{"compound": "ordered Sn0.5Si0.5C", "space_group": "P-4m2", "method": "WC", "theoretical smallest direct gap [eV]": 2.021}
{"compound": "ordered HgS0.5Se0.5", "space_group": "P3m1", "system": "-3% biaxial strain in the (0001) plane", "method": "LDA", "theoretical band-gap energy [eV]": 0.00}